Simulation summary

solid Os(C10H16)(cod) (C10H16 has SMILES C=C[CH-]CCC(C)=C([CH2-])C) (molecular crystal, space group Pbca, 8 formula units per primitive cell, hypothetical packing copied from the Ru analogue) was studied in r2SCAN+rVV10//rev-vdW-DF2 (remark: the same calculation in rev-vdW-DF2 missed its lab check on differences between like compounds), where its magnitude of the static lattice energy (vibrations neglected) equals 123.2 kJ mol⁻¹ and its ΔH_subl at 298 K (est., static energy less 2RT) equals 118.3 kJ mol⁻¹.
solid TiZr(C5H11NO2)3(C3H7O)2 (C5H11NO2 has SMILES CN(CC[O-])CC[O-], C3H7O has SMILES CCC[O-]) (molecular crystal, SG C2/c, 4 f.u./primitive cell, disordered structure treated as ordered) was studied in r2SCAN-D4//rev-vdW-DF2 (remark: the same calculation in rev-vdW-DF2 missed its lab check on differences between like compounds), where its magnitude of the static lattice energy (vibrations neglected) equals 156.6 kJ mol⁻¹, its ΔH_subl at 298 K (est., static energy less 2RT) equals 151.6 kJ mol⁻¹ and its dispersion component (D4) of the static energy of sublimation equals 101.2 kJ mol⁻¹.
solid W(C14H25N2)2O2 (C14H25N2 has SMILES CC(=NC1CCCCC1)[N-]C1CCCCC1) (molecular crystal, space group Pna21, 4 formula units per primitive cell, hypothetical packing copied from the Mo analogue) was studied in rev-vdW-DF2 (remark: this method missed its lab check on differences between like compounds; this functional's sublimation energies depend on the pseudopotentials), where its magnitude of the static lattice energy (vibrations neglected) equals 187.5 kJ mol⁻¹, its ΔH_subl at 298 K (est., static energy less 2RT) equals 182.5 kJ mol⁻¹, its energy required to separate the crystal into isolated molecules frozen at their crystal geometry equals 207.2 kJ mol⁻¹ and its molecular relaxation energy (gas-phase minimum minus isolated molecule at its crystal geometry) equals -19.7 kJ mol⁻¹.
solid Au(C12H27P)(C6H9) (C12H27P has SMILES CC(C)(C)P(C(C)(C)C)C(C)(C)C, C6H9 has SMILES [C-]#CC(C)(C)C) (molecular crystal, C₂ᵥ⁹ (Pna2₁), Z = 4) was studied in r2SCAN-D4//rev-vdW-DF2 (remark: the same calculation in rev-vdW-DF2 missed its lab check on differences between like compounds), where its magnitude of the static lattice energy (vibrations neglected) equals 132.8 kJ mol⁻¹, its solid-to-gas enthalpy change at 298 K equals 129.5 kJ mol⁻¹ and its dispersion component (D4) of the static energy of sublimation equals 82.9 kJ mol⁻¹.
solid Fe(C13H21)(P5) (C13H21 has SMILES CC(C)(C)c1cc[c-](C(C)(C)C)c1) (molecular crystal, space group Pca21, 4 formula units per primitive cell, an ordered model of a disordered crystal) was studied in PBE0-D4//rev-vdW-DF2 (remark: the same calculation in rev-vdW-DF2 missed its lab check on differences between like compounds), where its magnitude of the static lattice energy (vibrations neglected) equals 113.1 kJ mol⁻¹, its ΔH_subl at 298 K (est., static energy less 2RT) equals 108.2 kJ mol⁻¹ and its dispersion component (D4) of the static energy of sublimation equals 129.8 kJ mol⁻¹.
Within rev-vdW-DF2, solid C6H18Cl2NSbSi2 (SMILES C[Si](C)(C)[N]([Sb]([Cl])[Cl])[Si](C)(C)C) (P-1 molecular crystal with 4 formula units in the primitive unit cell) (remark: this method missed its lab check on differences between like compounds; this functional's sublimation energies depend on the pseudopotentials) is found to have a magnitude of the static lattice energy (vibrations neglected) of 105.7 kJ mol⁻¹, a ΔH_subl at 298 K (est., static energy less 2RT) of 100.7 kJ mol⁻¹, an energy required to separate the crystal into isolated molecules frozen at their crystal geometry of 120.3 kJ mol⁻¹ and a molecular relaxation energy (gas-phase minimum minus isolated molecule at its crystal geometry) of -14.6 kJ mol⁻¹.
Within PBE0-D4//rev-vdW-DF2, solid Lu(C13H28N3)3 (C13H28N3 has SMILES CC(C)N=C([N-]C(C)C)N(C(C)C)C(C)C) (molecular solid in P21/c, primitive cell of 4 formula units, assumed to pack like the corresponding cerium compound) (remark: the same calculation in rev-vdW-DF2 missed its lab check on differences between like compounds) is found to have a magnitude of the static lattice energy (vibrations neglected) of 140.4 kJ mol⁻¹, a ΔH_subl at 298 K (est., static energy less 2RT) of 135.4 kJ mol⁻¹ and a dispersion component (D4) of the static energy of sublimation of 177.7 kJ mol⁻¹.
the sublimation 2 Ho(O2CtBu)3(s) → Ho2C30H54O12(g) (chain structure, space group P63/m, an ordered model of a disordered crystal) was studied in PBE0-D4//rev-vdW-DF2 (remark: the same calculation in rev-vdW-DF2 missed its lab check on differences between like compounds; the volume may be wrong, to judge by measurements), where its magnitude of the static lattice energy (vibrations neglected) equals 284.9 kJ mol⁻¹ and its solid-to-gas enthalpy change at 298 K equals 280.3 kJ mol⁻¹.
solid Hf(C5H5)2(CH6B)Cl (CH6B has SMILES [BH3-]C) (molecular solid in P21/c, primitive cell of 8 formula units, assumed to pack like the corresponding zirconium compound) was studied in r2SCAN+rVV10//rev-vdW-DF2 (remark: the same calculation in rev-vdW-DF2 missed its lab check on differences between like compounds), where its magnitude of the static lattice energy (vibrations neglected) equals 118.2 kJ mol⁻¹ and its ΔH_subl at 298 K (est., static energy less 2RT) equals 113.3 kJ mol⁻¹.
Within PBE0-D4//rev-vdW-DF2, solid Pb(C14H23)2 (C14H23 has SMILES CC(C)c1cc(C(C)C)c(C(C)C)[cH-]1) (molecular crystal, space group P-1, Z = 1 in the primitive cell) (remark: the same calculation in rev-vdW-DF2 missed its lab check on differences between like compounds) is found to have a magnitude of the static lattice energy (vibrations neglected) of 127.6 kJ mol⁻¹, a solid-to-gas enthalpy change at 298 K of 124.2 kJ mol⁻¹ and a dispersion component (D4) of the static energy of sublimation of 153.0 kJ mol⁻¹.
solid Fe(C9H12Br)2 (C9H12Br has SMILES CC(C)(C)[c-]1ccc(Br)c1) (molecular crystal, space group P21/c, 4 formula units per primitive cell) was studied in r2SCAN-D4//rev-vdW-DF2 (remark: the same calculation in rev-vdW-DF2 missed its lab check on differences between like compounds), where its magnitude of the static lattice energy (vibrations neglected) equals 104.0 kJ mol⁻¹, its ΔH_subl at 298 K (est., static energy less 2RT) equals 99.0 kJ mol⁻¹ and its dispersion component (D4) of the static energy of sublimation equals 71.5 kJ mol⁻¹.
solid Ti(C5H4tBu)2Cl2 (crystal type: molecular, space group: P212121, formula units per primitive cell: 4) was studied in r2SCAN-D4//rev-vdW-DF2 (remark: the same calculation in rev-vdW-DF2 missed its lab check on differences between like compounds), where its magnitude of the static lattice energy (vibrations neglected) equals 125.4 kJ mol⁻¹, its solid-to-gas enthalpy change at 298 K equals 120.3 kJ mol⁻¹ and its dispersion component (D4) of the static energy of sublimation equals 73.6 kJ mol⁻¹.
crystalline Fe2(CO)6(Se2) (P-1 molecular crystal with 2 formula units in the primitive unit cell) was studied in r2SCAN+rVV10//rev-vdW-DF2 (remark: the same calculation in rev-vdW-DF2 missed its lab check on differences between like compounds), where its magnitude of the static lattice energy (vibrations neglected) equals 101.7 kJ mol⁻¹ and its solid-to-gas enthalpy change at 298 K equals 97.0 kJ mol⁻¹.
Within r2SCAN+rVV10//rev-vdW-DF2, solid Al(C13H25N2)(Me)2 (C13H25N2 has SMILES CC(=CC(C)=NC(C)(C)C)[N-]C(C)(C)C) (molecular crystal, space group Fdd2, 2 formula units per primitive cell) (remark: the same calculation in rev-vdW-DF2 missed its lab check on differences between like compounds) is found to have a magnitude of the static lattice energy (vibrations neglected) of 118.2 kJ mol⁻¹ and a ΔH_subl at 298 K (est., static energy less 2RT) of 113.3 kJ mol⁻¹.
solid FeTi2(OiPr)9Cl (molecular crystal, SG P-1, 2 f.u./primitive cell, disordered structure treated as ordered) was studied in PBE0-D4//rev-vdW-DF2 (remark: the same calculation in rev-vdW-DF2 missed its lab check on differences between like compounds), where its magnitude of the static lattice energy (vibrations neglected) equals 142.6 kJ mol⁻¹, its ΔH_subl at 298 K (est., static energy less 2RT) equals 137.7 kJ mol⁻¹ and its dispersion component (D4) of the static energy of sublimation equals 160.3 kJ mol⁻¹.
Within rev-vdW-DF2, solid Cr(C14H24N)2 (C14H24N has SMILES Cc1c(C(C)(C)C)[n-]c(C(C)(C)C)c1C) (P21/c molecular crystal with 4 formula units in the primitive unit cell) (remark: this method missed its lab check on differences between like compounds; this functional's sublimation energies depend on the pseudopotentials) is found to have a magnitude of the static lattice energy (vibrations neglected) of 132.5 kJ mol⁻¹, a ΔH_subl at 298 K (est., static energy less 2RT) of 127.6 kJ mol⁻¹, an energy required to separate the crystal into isolated molecules frozen at their crystal geometry of 139.5 kJ mol⁻¹ and a molecular relaxation energy (gas-phase minimum minus isolated molecule at its crystal geometry) of -7.0 kJ mol⁻¹.